- H-terminated Si(111) (one H per top Si atom) with 2.6 H per nm² replaced by Br, cell area 1.15 nm²: r²SCAN+rVV10 (remark: from a provisional projection) ⟨ICOHP⟩ of Br–Si bonds, added Br bound to 1 Si -6.04 eV, mean ICOBI per Br–Si bond, added Br with 1 Si neighbours 0.89